{"compound": "ordered PbMgSe0.5S0.5Te", "space_group": "Pm", "method": "r2SCAN", "V/N [Å^3/atom]": 27.2}